Compound; Symmetry; System; Theory; Remark; Result
AgLiIn2Te4 (silver lithium indium telluride); P1, #1; -; DFT-PBEsol; -; ΔE vs. I-4 order 32.48 meV atom⁻¹
V-Zn-Cd-Pb compound VZnCd2Pb3; C2/m, #12; -; DFT-PBEsol; not the ground state; average volume per atom 24.2 Å3/atom
NbO2PSr; P4/mmm, #123; -; MACE-MPA-0 (machine-learned potential); -; "elastic constant C44 31.62 GPa; Poisson's ratio (Voigt–Reuss–Hill average) 0.310; polycrystalline P-wave velocity 6.234 km s⁻¹; polycrystalline transverse sound velocity 3.271 km s⁻¹; Debye characteristic temperature from elastic data 423.0 K"
WSn2S4Se2; C2/m; -; r²SCAN+rVV10; -; density of states within about 0.2 eV of the Fermi energy 0.486 states/eV per atom
Y4Zn3In; R-3m; -2% biaxial strain in the (11-20) plane; DFT-PBEsol; -; "density of states within about 0.2 eV of the Fermi energy 0.968 states/eV per atom; ΔE vs. the undeformed cell 8.704 meV atom⁻¹; half-trace of the in-plane stress tensor (compression negative) -2.959 GPa"
Ba2SrIrS6 (barium strontium iridium sulfide); Fm-3m, #225; -; SevenNet-l3i5 (machine-learned potential); -; average volume per atom 26.8 Å3/atom
AsIn6N4P; P3m1, #156; biaxial ε∥ = -2%, (0001) plane; DFT-r2SCAN; -; half-trace of the in-plane stress tensor (compression negative) -3.982 GPa
Cu4Mg2SiGeS8; Amm2; -; DFT-r2SCAN; -; average volume per atom 18.9 Å3/atom